DFT results

Within rVV10, FePb₂C₆P₆ (P-3) is found to have a calculated bandgap energy of 0.70 eV.